DFT results

Q: What does DFT-HSE06 give for Sc3RuLi2 [P4/mmm] (remark: doubtful)?
A: The average volume per atom is 21 Å³/atom.